With DFT-r2SCAN, we obtain for B3N2As (#119) (ε_[001] = -1.2%, uniaxial) an average volume per atom of 8.1 Å³ per atom.
With MS2, we obtain for Cu7Ge (#225) (under +0.75% shear between [110] and [001]) a calculated VBM–CBM gap of 0.00 eV.
Calculations on Al2GaIn2P5 (#119) with DFT-HSE06 yield a calculated VBM–CBM gap of 2.25 eV.
Calculations on MoWSiGe3 (#8) (ε_[100] = +0.5%, uniaxial) with HSEsol yield an average volume per atom of 14.3 Å³ per atom.